DFT results

Q: What does PET-OMat-S (machine-learned potential) give for Ti₂RhPtGa₂ (P6̄m2)?
A: The shear modulus (Hill average) is 42.52 GPa, the Young's modulus (Hill average) is 116.8 GPa, the elastic constant C11 is 275.9 GPa, the elastic constant C12 is 143.4 GPa, the elastic constant C13 is 92.55 GPa and the elastic constant C33 is 208.8 GPa.

Task: estimate the TM result for AgZn₂Ga(112̄0) surface (R3m) (8.7 Å thick layer) (remark: doubtful: it includes the strain energy of another functional's geometry).
Answer: surface energy 1.10 J/m2

Task: estimate the r2SCAN meta-GGA result for Mg incorporated on the Mn sublattice in Hf₂Mn₃Fe (R3̄m) (site fraction 1/12) (remark: doubtful).
Answer: density of states within about 0.4 eV of the Fermi level 0.816 states/eV per atom, spin polarisation near the Fermi level -13.09 %, net spin moment of the cell 21.25 μB and largest spin moment on one atom 3.000 μB

Task: estimate the r2SCAN meta-GGA result for ScSH (P6̄m2).
Answer: energy of formation -1.59 eV/atom

Q: What does MS0 give for a neutral Nb vacancy in a sheet of MnNb₂S₆ (27 atoms/cell) (remark: not the ground state)?
A: The density of states within about 0.4 eV of the Fermi level is 0.191 states/eV per atom, the spin polarisation near the Fermi level is 13.57 %, the net spin moment of the cell is 8.291 μB and the largest spin moment on one atom is 3.075 μB.

Q: What does GGA-PBEsol give for Al5P4Sb (Imm2)?
A: The volume is 22.0 Å³/atom.

Q: What does r2SCAN meta-GGA give for the (11-20) surface of Mg2NiSi (P63/mmc) (8.2 Å film)?
A: The density of states within about 0.2 eV of the Fermi level is 0.237 states/eV per atom.

Q: What does PET-OMat-S (machine-learned potential) give for LaPdGa4 (Cmcm)?
A: The bulk modulus is 71 GPa.

Task: estimate the GGA-PBEsol result for a neutral Hf vacancy in HfAgZn (I4mm) (27-atom simulation cell, with respect to the elemental phases).
Answer: defect formation energy 1.81 eV

Task: estimate the r²SCAN+SOC result for In4HgTe3 (P2/c).
Answer: density of states within about 0.4 eV of the Fermi level 0.356 states/eV per atom

Task: estimate the HSE06 hybrid DFT result for Pb incorporated on the Sn sublattice in Sc₅Ga₂Sn (Fmmm) (site fraction 1/4).
Answer: substitution energy 0.40 eV

Task: estimate the HSE06 hybrid DFT result for CoPt₄Cu₅(001) surface (P1̄) (11.3 Å thick layer).
Answer: work function 5.00 eV

Q: What does r2SCAN meta-GGA give for Mg substituting for Zn in ZrCo2Zn (P4/mmm) (1 in 8)?
A: The lattice constant a is 4.059 Å, the lattice constant c is 3.269 Å, the mean distance from the doped site to its 12 nearest neighbours is 2.735 Å and the change in volume per atom is 0.972 %.

Task: estimate the r2SCAN meta-GGA result for Ga incorporated on the Si sublattice (5-fold site) in LaRhSi₃ (I4mm) (x_Ga = 16.7%).
Answer: density of states within about 0.4 eV of the Fermi level 0.307 states/eV per atom

Task: estimate the r²SCAN+D3(BJ) result for Na2ZrCl6 (R-3).
Answer: hole mass (harmonic mean over directions) 1.281 m_e

Q: What does GGA-PBEsol give for Mg2NH (Fd-3m)?
A: The onset of strong absorption (10 per μm) is 2.645 eV, the reflectance at 589 nm is 21.96 %, the refractive index at 589 nm is 2.761, the extinction coefficient at 589 nm is 0.088, the refractive index at 193 nm is 1.936 and the extinction coefficient at 193 nm is 1.722.

Q: What does PET-OMat-S (machine-learned potential) give for PbSnSe₂ (R3̄m)?
A: The energy of formation is -0.50 eV/atom.

Q: What does r²SCAN+rVV10 give for the (110) surface of CrGeO4 (I41md) (6.6 Å film) (remark: doubtful: it includes the strain energy of another functional's geometry)?
A: The surface energy is 1.58 J/m2.

Task: estimate the GGA-PBEsol result for monoclinic HfO₂(100) surface (P2₁/c) (5.0 Å thick layer).
Answer: calculated band gap 3.60 eV
In the lab, bulk HfO2 (monoclinic, P21/c) shows a band gap of 5.8 eV.

Task: estimate the PET-MAD-S 1.6 (machine-learned potential) result for Ti₂Nb₃N₅ (C2/m) (remark: without LO-TO splitting).
Answer: top optical phonon 564 cm-1

Q: What does r2SCAN meta-GGA give for a neutral Sn vacancy (10-fold site) in Yb5Sn3 (I4/mcm) (32-atom cell) (remark: doubtful)?
A: The density of states within about 0.4 eV of the Fermi level is 9.102 states/eV per atom.

Q: What does mBEEF give for a neutral La vacancy (site 2 of 5) in MgLa₁₄Bi (P4/mmm) (32 atoms/cell)?
A: The density of states within about 0.4 eV of the Fermi level is 1.428 states/eV per atom.

Task: estimate the HSE06 hybrid DFT result for Si incorporated on the Ga sublattice in Sc₂ZrGa₂ (P4/mbm) (site fraction 1/12).
Answer: density of states within about 0.4 eV of the Fermi level 0.856 states/eV per atom

Q: What does MS-PBEl give for RuPt(112̄0) surface (R3̄m) (4.1 Å thick layer)?
A: The work function is 4.91 eV.